Relaxed structures from a DFT study of interstitial N at the threading screw (c-type) dislocation in AlN (P63mc)

They can include metastable forms and reference structures, such as a clean host or a free molecule. Learned potentials proposed many of the starting structures, and made any amorphous part.

The defect in the dipole's cell (Al336N337, charge +1), relaxed in r2SCAN:
673
Lattice="17.0646 -18.8737 2.4891 20.2065 18.8737 -2.4891 0 0 9.9566" pbc="T T T"
N 26.638 11.702 -1.426
N 17.374 11.664 -1.333
N 15.826 14.322 -1.328
N 20.455 11.69 -1.21
N 23.545 11.704 -1.242
N 18.897 14.403 -1.115
N 21.996 14.408 -1.063
Al 14.23 9.868 -1.017
Al 26.664 9.905 -0.879
Al 15.805 7.209 -0.817
Al 17.353 9.871 -0.765
Al 15.792 12.527 -0.834
N 20.431 17.108 -0.82
Al 25.101 7.224 -0.739
Al 20.452 9.885 -0.653
Al 23.553 9.903 -0.691
Al 25.111 12.592 -0.684
Al 18.905 7.182 -0.639
Al 22.009 7.191 -0.611
Al 18.894 12.58 -0.632
Al 22.001 12.59 -0.582
Al 17.355 4.497 -0.544
Al 23.569 4.497 -0.492
Al 17.325 15.268 -0.54
Al 20.459 4.493 -0.445
Al 20.442 15.278 -0.408
Al 18.906 1.806 -0.209
Al 22.001 1.804 -0.178
Al 25.092 1.797 -0.221
N 4.903 4.504 -0.115
N 31.015 1.744 0.005
Al 1.781 0.886 0.066
Al 4.884 0.887 0.077
Al 35.927 0.88 0.088
N 7.975 4.609 0.095
Al 14.126 -0.918 0.206
Al 23.496 -0.899 0.179
Al 7.931 0.93 0.243
Al 32.73 0.891 0.187
N 9.33 2.07 0.167
N 32.798 4.502 0.158
Al 26.509 -0.969 0.393
N 9.597 7.197 0.409
Al 15.772 -3.576 0.502
Al 6.445 3.594 0.475
N 11.067 -4.485 0.595
Al 25.056 -3.633 0.581
Al 29.59 -1.462 0.586
N 11.159 4.492 0.592
N 11.155 9.884 0.558
N 29.748 -4.528 0.703
Al 11.062 1.499 0.671
N 29.689 4.548 0.66
Al 12.669 -3.518 0.825
Al 31.278 3.569 0.845
Al 7.975 6.34 0.811
N 12.71 7.191 0.767
Al 26.596 -6.37 0.925
Al 9.443 3.764 0.881
N 28.178 7.225 0.867
N 14.258 9.885 0.885
N 7.972 -4.47 1.046
Al 28.057 -3.773 1.02
N 31.404 -1.949 1.014
N 12.877 1.953 1.043
N 26.625 9.898 1.02
N 14.287 4.544 1.104
N 15.821 7.198 1.083
N 17.364 9.884 1.134
N 15.81 12.575 1.062
Al 11.132 -6.266 1.173
N 9.556 -1.727 1.212
N 28.111 1.885 1.239
N 26.596 4.547 1.15
Al 11.117 6.29 1.172
N 25.07 7.215 1.157
N 20.449 9.892 1.247
N 23.533 9.908 1.208
N 25.083 12.608 1.218
Al 9.572 -8.963 1.308
Al 29.732 -6.327 1.285
N 4.892 -4.464 1.335
Al 29.779 6.336 1.258
N 18.908 7.173 1.261
N 21.997 7.184 1.291
Al 12.672 8.982 1.326
N 18.902 12.601 1.268
N 21.99 12.607 1.317
N 17.356 4.465 1.356
N 23.548 4.478 1.411
N 17.353 15.308 1.357
Al 8.012 -6.282 1.543
Al 9.561 -3.606 1.503
N 6.42 -1.766 1.517
N 20.455 4.466 1.457
Al 28.219 9.016 1.457
Al 14.223 11.67 1.478
N 20.444 15.304 1.49
Al 31.304 -3.665 1.576
N 34.36 -1.747 1.597
N 15.779 1.743 1.59
Al 12.708 3.671 1.563
Al 28.19 3.715 1.593
Al 14.239 6.332 1.582
Al 26.651 6.352 1.65
Al 15.79 8.991 1.626
N 3.336 -1.764 1.652
N 18.894 1.763 1.693
N 22.001 1.765 1.725
N 25.076 1.784 1.67
Al 25.098 9.009 1.719
Al 17.347 11.667 1.744
Al 26.648 11.672 1.658
Al 15.798 14.341 1.721
Al 17.341 6.287 1.822
Al 18.898 8.977 1.803
Al 22 8.991 1.838
Al 23.549 11.695 1.837
Al 6.461 -3.598 1.905
Al 29.532 0.941 1.852
Al 15.78 3.6 1.925
Al 20.451 6.287 1.926
Al 23.554 6.301 1.878
Al 20.446 11.683 1.866
N 17.311 -0.932 2.007
N 20.431 -0.927 2.015
N 1.783 0.926 1.966
N 4.889 0.934 1.982
N 35.938 0.932 1.983
Al 25.109 3.627 2.012
Al 18.89 14.374 1.962
Al 21.997 14.382 2.015
Al 3.348 -3.593 2.062
N 14.103 -0.975 2.126
N 23.526 -0.928 2.08
N 7.937 0.945 2.108
N 32.752 0.993 2.101
Al 18.894 3.595 2.094
Al 22.005 3.599 2.123
Al 7.878 -0.882 2.213
Al 32.725 -0.94 2.179
N 29.454 -0.776 2.235
Al 10.673 -0.719 2.194
Al 14.144 0.945 2.195
N 18.85 -14.38 2.314
N 18.877 -3.613 2.278
N 21.99 -3.617 2.313
Al 4.883 -0.906 2.322
N 26.555 -0.918 2.253
Al 35.937 -0.908 2.333
Al 26.602 0.917 2.314
Al 20.442 17.067 2.252
N 15.719 -14.38 2.393
N 15.759 -3.614 2.397
Al 1.786 -0.906 2.354
Al 17.326 0.907 2.353
Al 20.442 0.906 2.402
Al 23.544 0.911 2.426
N 10.97 0.997 2.429
N 6.464 3.621 2.381
N 17.304 -11.691 2.499
N 20.418 -11.685 2.48
N 18.87 -8.993 2.52
N 17.321 -6.299 2.496
N 20.431 -6.3 2.455
N 25.101 -3.624 2.483
N 23.519 -11.652 2.608
N 15.764 -8.998 2.623
N 21.979 -8.986 2.563
N 23.547 -6.311 2.565
N 14.189 -11.674 2.667
N 14.212 -6.328 2.688
N 12.641 -3.672 2.729
Al 15.748 -1.766 2.739
Al 18.873 -1.784 2.687
Al 21.976 -1.789 2.725
Al 3.342 1.782 2.658
Al 34.415 1.777 2.733
N 9.55 3.692 2.741
N 31.317 3.766 2.723
N 8.021 6.32 2.71
Al 17.298 -15.296 2.849
Al 20.408 -15.296 2.841
N 25.103 -8.997 2.752
N 26.66 -6.305 2.826
Al 6.426 1.785 2.766
N 12.645 -8.973 2.873
Al 20.428 -4.485 2.936
N 28.199 -3.591 2.904
Al 25.059 -1.791 2.866
Al 14.185 -15.295 3
Al 18.866 -12.601 3.02
N 11.076 -11.651 2.972
Al 17.33 -4.479 2.977
Al 23.528 -4.496 3.037
Al 9.489 1.847 3.044
Al 4.899 4.482 2.96
Al 15.762 -12.595 3.111
Al 21.963 -12.592 3.077
Al 17.328 -9.9 3.136
Al 20.421 -9.894 3.109
Al 18.879 -7.189 3.077
Al 21.972 -7.188 3.116
N 11.085 -6.285 3.073
Al 28.209 -1.708 3.108
N 11.159 6.268 3.073
N 29.747 6.367 3.148
Al 23.512 -9.877 3.233
N 9.532 -8.966 3.205
Al 15.79 -7.2 3.191
N 29.777 -6.278 3.185
Al 14.246 -4.528 3.178
Al 31.504 2.032 3.227
Al 7.972 4.516 3.226
Al 32.911 4.585 3.221
N 12.71 8.961 3.226
Al 12.661 -12.572 3.348
Al 14.227 -9.881 3.309
Al 25.075 -7.2 3.302
Al 26.615 -4.495 3.333
Al 12.731 -1.948 3.316
N 7.951 -6.314 3.442
N 9.419 -3.713 3.373
N 28.191 9.024 3.356
N 14.269 11.656 3.376
Al 26.632 -9.889 3.487
Al 12.681 -7.182 3.47
N 31.336 -3.542 3.496
N 12.678 3.518 3.461
N 28.119 3.786 3.473
N 14.256 6.264 3.476
N 26.616 6.363 3.546
Al 9.564 7.179 3.479
N 15.814 8.963 3.524
Al 11.125 -9.864 3.606
Al 28.187 -7.197 3.605
N 29.749 1.464 3.578
N 25.079 9.012 3.618
Al 11.122 9.869 3.637
N 17.377 11.658 3.64
N 26.63 11.691 3.558
N 15.856 14.337 3.607
Al 11.101 -4.494 3.66
Al 11.075 4.486 3.689
Al 29.8 4.594 3.715
N 17.359 6.259 3.721
N 18.914 8.963 3.702
N 22.001 8.98 3.74
N 23.543 11.708 3.737
Al 9.566 -7.184 3.827
Al 29.724 -4.493 3.771
N 6.42 -3.568 3.814
N 10.964 -1.373 3.793
N 15.801 3.558 3.816
N 20.458 6.264 3.826
N 23.548 6.274 3.781
N 20.456 11.687 3.767
N 25.11 3.579 3.919
Al 12.665 7.175 3.856
Al 28.222 7.244 3.942
N 18.909 14.392 3.863
N 22.001 14.409 3.916
N 3.33 -3.566 3.961
N 18.907 3.567 3.992
N 22.012 3.566 4.023
Al 14.23 9.861 3.965
N 7.897 -0.864 4.061
N 32.819 -0.84 4.117
N 14.142 0.866 4.11
Al 26.657 9.901 4.103
Al 15.803 12.532 4.135
Al 7.962 -4.579 4.162
Al 9.284 -2.044 4.2
N 4.871 -0.873 4.221
N 35.957 -0.871 4.23
N 17.332 0.876 4.246
N 26.711 0.917 4.226
Al 28.108 2.089 4.199
Al 14.207 4.478 4.158
Al 26.629 4.623 4.244
Al 15.783 7.176 4.161
Al 25.09 7.239 4.239
Al 17.347 9.862 4.212
N 20.449 17.108 4.155
N 1.784 -0.876 4.253
N 20.463 0.878 4.302
N 23.589 0.877 4.329
Al 12.477 1.764 4.269
Al 18.896 7.176 4.338
Al 20.449 9.882 4.325
Al 23.548 9.908 4.288
Al 18.898 12.571 4.348
Al 25.11 12.596 4.295
Al 4.894 -4.492 4.413
Al 31.369 -1.915 4.415
Al 17.329 4.484 4.432
Al 22.003 7.19 4.37
Al 22.001 12.591 4.397
Al 17.347 15.256 4.442
Al 20.453 4.489 4.533
Al 23.567 4.497 4.495
N 15.819 -1.819 4.634
N 18.913 -1.81 4.586
N 22.036 -1.813 4.626
Al 34.395 -1.809 4.628
N 3.373 1.809 4.559
Al 15.725 1.799 4.61
N 34.495 1.829 4.629
Al 20.451 15.276 4.57
N 17.3 -15.26 4.749
N 20.415 -15.262 4.742
Al 3.338 -1.803 4.737
Al 6.424 -1.801 4.652
N 6.51 1.807 4.668
N 20.452 -4.501 4.837
N 25.197 -1.814 4.769
Al 18.886 1.802 4.761
Al 22.018 1.802 4.8
Al 25.159 1.8 4.754
N 14.185 -15.245 4.898
N 18.869 -12.579 4.92
N 17.341 -4.503 4.876
N 23.576 -4.508 4.94
N 9.696 1.85 4.901
N 4.931 4.493 4.863
N 15.756 -12.568 5.011
N 21.98 -12.574 4.978
N 17.327 -9.894 5.036
N 20.433 -9.888 5.01
N 18.887 -7.196 4.977
N 21.997 -7.194 5.016
Al 1.819 0.885 5.048
N 31.734 2.169 5.047
Al 17.305 -17.09 5.149
N 23.542 -9.881 5.131
N 15.792 -7.216 5.089
N 14.273 -4.599 5.073
N 12.917 -2.059 5.149
Al 17.362 -0.882 5.08
Al 20.462 -0.888 5.091
Al 4.928 0.882 5.067
Al 36.017 0.88 5.075
N 8.054 4.506 5.117
N 32.922 4.659 5.12
N 12.66 -12.499 5.237
N 14.213 -9.857 5.207
N 25.115 -7.206 5.199
N 26.704 -4.508 5.221
N 28.526 -1.739 5.187
Al 14.316 -0.922 5.231
Al 23.588 -0.891 5.155
Al 8.122 0.922 5.173
Al 33.019 0.927 5.227
Al 26.781 -0.927 5.312
Al 30.139 1.441 5.34
Al 18.865 -14.396 5.392
N 26.668 -9.898 5.385
N 12.653 -7.179 5.37
Al 18.897 -3.579 5.356
Al 22 -3.588 5.389
N 9.61 7.178 5.376
Al 15.769 -14.387 5.474
N 11.097 -9.845 5.502
N 28.235 -7.214 5.502
Al 20.436 -6.283 5.533
Al 15.801 -3.589 5.462
Al 6.472 3.575 5.47
N 11.156 9.857 5.535
Al 17.33 -11.694 5.578
Al 20.421 -11.693 5.558
Al 18.882 -8.988 5.597
Al 21.974 -8.986 5.643
Al 17.345 -6.282 5.571
Al 23.536 -6.295 5.643
N 11.089 -4.48 5.56
Al 25.106 -3.599 5.573
Al 11.183 -1.492 5.647
N 11.182 4.488 5.582
N 29.817 4.66 5.601
Al 23.51 -11.679 5.695
Al 14.244 -11.649 5.744
Al 15.8 -8.99 5.704
N 9.537 -7.172 5.727
N 29.83 -4.532 5.663
Al 25.08 -9 5.827
Al 14.274 -6.331 5.781
Al 9.578 3.519 5.803
Al 8.014 6.281 5.781
N 12.709 7.173 5.753
N 28.191 7.25 5.845
Al 12.687 -8.964 5.95
Al 26.642 -6.311 5.893
Al 12.804 -3.756 5.858
Al 28.228 -3.598 5.922
Al 31.455 3.806 5.901
N 14.263 9.86 5.863
N 9.369 -1.944 6.012
N 28.547 2.2 6.025
N 14.278 4.475 6.04
N 26.636 9.923 6.002
N 15.841 12.527 6.033
Al 11.14 -11.628 6.054
Al 11.131 -6.278 6.136
N 7.96 -4.533 6.066
N 26.642 4.575 6.139
N 15.818 7.173 6.056
N 25.077 7.226 6.137
N 17.372 9.861 6.11
N 12.695 1.732 6.204
Al 11.115 6.268 6.163
Al 29.818 6.408 6.224
N 18.915 7.165 6.239
N 20.456 9.886 6.226
N 23.538 9.914 6.187
N 18.911 12.591 6.249
N 25.094 12.621 6.194
Al 9.576 -8.96 6.282
Al 29.741 -6.321 6.273
N 4.892 -4.458 6.313
N 31.4 -1.865 6.265
N 17.362 4.466 6.334
N 22.009 7.174 6.271
Al 12.675 8.964 6.305
N 21.998 12.609 6.296
N 17.362 15.291 6.348
N 23.592 4.448 6.398
N 20.473 4.46 6.435
Al 28.226 9.037 6.437
Al 14.238 11.644 6.448
Al 8.007 -6.32 6.545
Al 9.539 -3.664 6.531
N 34.43 -1.776 6.529
N 6.467 -1.736 6.549
N 15.832 1.77 6.514
Al 12.687 3.611 6.495
Al 14.236 6.286 6.536
N 20.454 15.304 6.468
Al 31.336 -3.727 6.588
N 3.352 -1.759 6.638
Al 28.302 3.893 6.571
Al 26.658 6.378 6.633
Al 15.792 8.97 6.599
Al 26.67 11.709 6.636
N 25.237 1.69 6.671
N 18.92 1.765 6.663
N 22.044 1.756 6.701
Al 25.105 9.023 6.699
Al 17.362 11.641 6.723
Al 15.833 14.273 6.729
Al 29.821 -1.099 6.757
Al 17.346 6.284 6.8
Al 18.906 8.968 6.782
Al 22.009 8.986 6.816
Al 20.456 11.679 6.845
Al 23.559 11.702 6.814
Al 6.467 -3.592 6.885
N 1.8 0.927 6.949
Al 15.789 3.603 6.902
Al 20.46 6.282 6.904
Al 23.571 6.288 6.855
Al 18.902 14.369 6.94
Al 3.354 -3.59 7.045
N 17.358 -0.93 6.984
N 20.461 -0.928 6.99
N 29.91 0.72 7.018
N 4.93 0.936 6.962
N 35.95 0.926 6.981
Al 25.176 3.581 6.986
Al 22.008 14.385 6.993
N 17.334 -17.059 7.05
N 23.578 -0.953 7.053
N 14.309 -0.94 7.096
N 32.847 0.918 7.096
N 8.142 0.981 7.093
N 28.509 1.238 7.133
Al 18.906 3.595 7.068
Al 22.027 3.592 7.102
N 26.702 -1.161 7.229
Al 8.101 -0.938 7.16
Al 32.924 -0.919 7.207
Al 11.581 0.717 7.183
Al 14.374 0.886 7.207
Al 20.452 17.069 7.236
N 18.874 -14.377 7.293
N 18.892 -3.612 7.257
N 22 -3.626 7.29
Al 1.801 -0.906 7.336
Al 4.919 -0.903 7.306
Al 35.967 -0.915 7.325
Al 17.368 0.91 7.326
N 15.765 -14.357 7.373
N 20.437 -6.306 7.433
N 15.783 -3.615 7.368
N 11.273 -0.999 7.413
Al 20.467 0.905 7.377
Al 23.586 0.89 7.397
N 6.484 3.617 7.365
N 17.322 -11.681 7.478
N 20.431 -11.69 7.459
N 18.879 -8.994 7.498
N 21.985 -9.003 7.541
N 17.332 -6.298 7.472
N 23.542 -6.334 7.542
N 25.095 -3.691 7.466
Al 26.647 0.658 7.471
N 23.542 -11.69 7.591
N 14.231 -11.62 7.644
N 15.779 -8.979 7.603
Al 3.362 1.782 7.634
N 25.1 -9.026 7.724
N 14.231 -6.309 7.681
N 12.699 -3.686 7.718
Al 18.899 -1.784 7.668
Al 21.992 -1.797 7.699
Al 6.495 1.768 7.702
N 9.606 3.676 7.708
N 8.032 6.328 7.673
Al 17.326 -15.292 7.829
Al 20.429 -15.297 7.82
N 12.659 -8.947 7.85
N 26.651 -6.38 7.782
N 28.212 -3.774 7.802
Al 25.057 -1.872 7.839
Al 15.819 -1.781 7.759
Al 34.395 1.772 7.751
N 31.269 3.596 7.774
Al 20.433 -4.49 7.915
Al 4.908 4.473 7.942
Al 14.231 -15.267 7.962
Al 18.877 -12.6 8
N 11.118 -11.591 7.954
N 11.09 -6.256 8.038
Al 17.343 -4.483 7.952
Al 23.515 -4.527 8.025
Al 12.759 -1.842 8.027
Al 31.241 1.724 8.023
Al 15.78 -12.579 8.088
Al 21.975 -12.604 8.059
Al 17.335 -9.894 8.117
Al 20.425 -9.901 8.089
Al 18.883 -7.191 8.056
Al 21.971 -7.205 8.095
N 11.162 6.288 8.064
N 29.735 6.307 8.129
Al 23.518 -9.907 8.209
N 9.539 -8.938 8.185
Al 15.803 -7.189 8.179
N 29.778 -6.339 8.173
Al 14.276 -4.509 8.205
Al 7.999 4.528 8.155
Al 32.873 4.488 8.23
N 12.711 8.97 8.205
Al 12.715 -12.492 8.339
Al 14.243 -9.85 8.292
Al 25.064 -7.237 8.275
Al 26.602 -4.598 8.277
Al 9.517 1.952 8.292
N 28.192 9.009 8.335
N 14.263 11.658 8.349
Al 12.688 -7.161 8.443
N 7.991 -6.252 8.439
N 31.41 -3.766 8.445
N 9.572 -3.511 8.428
Al 28.051 -2.062 8.392
N 12.829 3.718 8.364
N 14.295 6.319 8.437
Al 26.631 -9.912 8.462
N 28.147 3.638 8.475
N 26.628 6.322 8.528
Al 9.564 7.18 8.463
N 15.823 8.983 8.5
Al 11.138 -9.825 8.589
Al 28.181 -7.232 8.587
N 29.788 -1.383 8.621
Al 11.146 4.499 8.648
N 25.088 9.005 8.596
Al 11.119 9.861 8.615
Al 11.173 -4.476 8.659
Al 29.779 4.532 8.743
N 17.37 6.271 8.702
N 18.917 8.968 8.682
N 22.004 8.981 8.717
Al 9.583 -7.158 8.819
Al 29.742 -4.56 8.757
N 6.45 -3.551 8.775
N 11.286 1.374 8.778
N 15.829 3.572 8.811
N 20.463 6.266 8.804
N 23.553 6.27 8.754
Al 12.681 7.189 8.822
N 3.347 -3.564 8.942
N 25.107 3.549 8.882
Al 28.222 7.226 8.928
N 18.919 3.568 8.967
N 22.013 3.565 9
Al 8.042 -4.468 9.121
Al 31.481 -2.031 9.134
N 8.108 -0.859 9.074
N 32.917 -0.878 9.06
N 14.353 0.867 9.054
Al 9.774 -1.754 9.23
N 1.797 -0.877 9.234
N 4.921 -0.871 9.199
N 35.963 -0.882 9.223
N 17.377 0.876 9.225
Al 12.965 2.049 9.188
Al 14.286 4.585 9.157
Al 26.646 4.565 9.223
N 26.604 0.765 9.3
N 20.459 0.874 9.275
N 23.546 0.86 9.291
Al 28.102 1.918 9.289
Al 4.922 -4.479 9.389
N 3.334 1.811 9.533
Al 6.526 -1.792 9.57
N 18.87 -1.813 9.569
N 21.971 -1.826 9.597
N 6.429 1.825 9.598
N 17.302 -15.263 9.73
N 20.423 -15.262 9.719
N 25.023 -1.873 9.723
Al 3.368 -1.799 9.708
N 15.737 -1.806 9.661
Al 34.404 -1.814 9.652
Al 15.823 1.806 9.651
N 34.317 1.803 9.65
N 20.426 -4.508 9.815
N 14.177 -15.266 9.867
N 18.866 -12.58 9.9
N 17.309 -4.499 9.855
N 23.527 -4.538 9.922
N 12.556 -1.847 9.884
N 15.748 -12.575 9.99
N 21.98 -12.582 9.958
N 17.314 -9.89 10.017
N 20.424 -9.893 9.989
N 18.87 -7.196 9.958
N 21.978 -7.206 9.994
Al 17.309 -17.092 10.134
N 23.531 -9.894 10.106
N 15.762 -7.195 10.076
N 14.192 -4.506 10.096
Al 17.316 -0.881 10.069
Al 20.421 -0.889 10.071
N 12.637 -12.567 10.239
N 14.198 -9.874 10.192
N 25.081 -7.248 10.176
N 26.598 -4.64 10.176
N 27.887 -2.126 10.191
N 12.636 -7.179 10.342
Al 18.873 -3.582 10.335
Al 15.755 -14.396 10.446
Al 18.866 -14.398 10.37
N 26.661 -9.904 10.364
Al 21.97 -3.595 10.37
Al 20.418 -11.697 10.536
N 11.089 -9.865 10.487
N 28.215 -7.23 10.489
Al 20.422 -6.287 10.512
Al 17.32 -11.695 10.556
Al 18.873 -8.99 10.576
Al 21.966 -8.994 10.619
Al 17.328 -6.279 10.554
Al 23.517 -6.312 10.621
Al 14.225 -11.677 10.729
Al 23.511 -11.687 10.665
Al 15.781 -8.985 10.684
N 9.539 -7.17 10.715
Al 25.066 -9.021 10.807
Al 14.23 -6.284 10.755
Al 12.678 -8.967 10.932
Al 11.125 -11.658 11.037
N 17.274 -17.066 12.032
